thortveitite-type indium disilicate | r²SCAN | number of electrons in occupied 2p states per O atom 5.1 | occupied O 2p band centre relative to the VBM -2.33 eV
BiAuS2 [P2/c, #13] | r2SCAN+rVV10 | number of electrons in occupied 6s states per Bi atom 2.0 | occupied Bi 6s band centre relative to the VBM -10.39 eV | number of electrons in occupied 6p states per Bi atom 2.2 | number of electrons in occupied 5d states per Au atom 9.6 | occupied Au 5d band centre relative to the VBM -3.04 eV | number of electrons in occupied 3p states per S atom 4.7
Sr2Ag3Al4Sn [P-4m2, #115] | r²SCAN | number of electrons in occupied 5p states per Sn atom 3.0 | tin 5p band centre (filled states only, Fermi level at zero) -3.40 eV
Y8Ge5S [I-4, #82] | r²SCAN | number of electrons in occupied 4d states per Y atom 2.0 | yttrium 4d band centre (filled states only, Fermi level at zero) -2.48 eV | number of electrons in occupied 4s states per Ge atom 1.4 | germanium 4s band centre (filled states only, Fermi level at zero) -8.47 eV | number of electrons in occupied 4p states per Ge atom 3.2 | germanium 4p band centre (filled states only, Fermi level at zero) -2.20 eV
La5Al2Sn5 [C2/m] | r²SCAN | number of electrons in occupied 5d states per La atom 2.2 | lanthanum 5d band centre (filled states only, Fermi level at zero) -1.80 eV | number of electrons in occupied 4f states per La atom 0.1 | lanthanum 4f band centre (filled states only, Fermi level at zero) -1.39 eV | number of electrons in occupied 3p states per Al atom 2.1 | aluminum 3p band centre (filled states only, Fermi level at zero) -2.79 eV
RbCr2RhO8 [C2/m, #12] | r²SCAN | number of electrons in occupied 4p states per Rb atom 6.0 | occupied Rb 4p band centre relative to the VBM -9.24 eV | number of electrons in occupied 3d states per Cr atom 3.9 | occupied Cr 3d band centre relative to the VBM -4.84 eV | number of electrons in occupied 4d states per Rh atom 7.0 | occupied Rh 4d band centre relative to the VBM -2.77 eV
InGa2Al [Pmmm, #47] | r²SCAN | number of electrons in occupied 5s states per In atom 1.1 | indium 5s band centre (filled states only, Fermi level at zero) -5.06 eV | number of electrons in occupied 5p states per In atom 1.8 | indium 5p band centre (filled states only, Fermi level at zero) -3.58 eV | number of electrons in occupied 4s states per Ga atom 1.2 | gallium 4s band centre (filled states only, Fermi level at zero) -5.42 eV
CoCr2Se4 [Fd-3m, #227] | r²SCAN | number of electrons in occupied 3d states per Co atom 7.4 | occupied Co 3d band centre relative to the VBM -2.90 eV | number of electrons in occupied 3d states per Cr atom 4.7 | occupied Cr 3d band centre relative to the VBM -2.40 eV | number of electrons in occupied 4p states per Se atom 4.7 | occupied Se 4p band centre relative to the VBM -3.24 eV
ScHf5N3 [C2/m] | r²SCAN | number of electrons in occupied 3d states per Sc atom 1.8 | scandium 3d band centre (filled states only, Fermi level at zero) -1.99 eV | number of electrons in occupied 5d states per Hf atom 2.8 | hafnium 5d band centre (filled states only, Fermi level at zero) -2.30 eV | number of electrons in occupied 2p states per N atom 4.1 | nitrogen 2p band centre (filled states only, Fermi level at zero) -5.09 eV
RbNbBr3Cl3 [R3m, #160] | r2SCAN+rVV10 | number of electrons in occupied 4p states per Rb atom 6.0 | occupied Rb 4p band centre relative to the VBM -9.32 eV | number of electrons in occupied 4d states per Nb atom 3.5 | number of electrons in occupied 4p states per Br atom 5.3 | occupied Br 4p band centre relative to the VBM -1.49 eV | number of electrons in occupied 3p states per Cl atom 5.4
Ru2TiGe [P4/mmm] | r²SCAN | number of electrons in occupied 4p states per Ge atom 2.8 | germanium 4p band centre (filled states only, Fermi level at zero) -4.96 eV
NbNi9Si2 [P4/mmm] | r²SCAN | number of electrons in occupied 4d states per Nb atom 4.4 | niobium 4d band centre (filled states only, Fermi level at zero) -3.98 eV | number of electrons in occupied 3d states per Ni atom 8.9 | nickel 3d band centre (filled states only, Fermi level at zero) -2.50 eV | number of electrons in occupied 3p states per Si atom 3.1 | silicon 3p band centre (filled states only, Fermi level at zero) -5.27 eV